Computed values

Task: estimate the WC result for In₂BiS (space group R3̄m, #166).
Answer: density of states within about 0.2 eV of the Fermi energy 0.506 states/eV per atom and average band velocity magnitude at EF 7.695 10⁵ m/s